Compound; Space group; Case; Theory; Remark; Result; expt.
BaCo2F6; P-31m, no. 162; -; MS-B86bl; -; maximum spin magnetic moment on a single atom 2.759 μ_B; -
tetradymite-type Te2Bi2Se; R-3m; -; SCAN; doubtful: it includes the strain energy of another functional's geometry; formation energy from the elements -0.2 eV/atom; formation enthalpy -112 kJ/mol
HfPtS8Sn2; C2/m, no. 12; (100)-plane biaxial strain: +1.5%; GGA-PBEsol; -; "E_strain 1.962 meV per atom; half-trace of the in-plane stress tensor (compression negative) 0.917 GPa"; -
CCaO3; Imm2, no. 44; -; r2SCAN+D3(BJ); -; calculated E_gap 5.4 eV; -
O6Sr2TiZr; C2/m, no. 12; -; r²SCAN; -; calculated smallest direct gap 3.117 eV; -
CCa2La4NSn2; I4/mmm, no. 139; -; HISS; -; DOS near EF (about ±0.2 eV) 0.254 states/eV per atom; -
ordered WS0.25Se1.75; P3m1, no. 156; -; LDA; -; calculated E_gap 0.0 eV; -
zinc-blende BeSe; F-43m, no. 216; (111)-plane biaxial strain: +2.4%; GGA-PBEsol; -; lowest optical-branch frequency at the BZ center (negative for an imaginary mode) 477.3 cm⁻¹; -
ordered In0.5Al0.5N; P3m1, no. 156; at a pressure of 7.5 GPa; r²SCAN; -; mean atomic volume 12 A^3/atom; -
Co3TaTi4; P4/mmm, no. 123; under uniaxial strain of +0.8% in the [110] direction; PET-OMat-S (machine-learned potential); -; mean atomic volume 14 A^3/atom; -
HfRuI2Br4; C2/m; -; rVV10; -; "modulus of rigidity (Hill average) 8.21 GPa; Young's modulus E in the Hill approximation 21.29 GPa; highest Γ-point phonon frequency of the simulation cell 228.9 cm⁻¹; Voigt-Reuss-Hill Poisson ratio ν_VRH 0.296"; -
Pb2Sn4Se5Te; P3m1; -; rev-vdW-DF2; doubtful: the gap is so narrow that the bands may be inverted; effective mass of electrons 0.16 m_e; -
GaMnRh2; Fm-3m, no. 225; under uniaxial strain of +1.5% in the [001] direction; r2SCAN+rVV10; -; mean atomic volume 14 A^3/atom; -
C49 HfSi2; Cmcm, no. 63; -; HSE12; without LO-TO splitting; maximum zone-center phonon frequency (no LO-TO splitting) 457 cm⁻¹; -
Au3NbSe2Te2; Cmm2, no. 35; -; SOGGA; doubtful; "ε∞ (isotropic average) 9.708; zero-frequency electronic refractive index (directional average) 3.116"; -
GaIrMgTi; F-43m, no. 216; -; RPA@r2SCAN; -; formation energy from the elements -0.6 eV/atom; -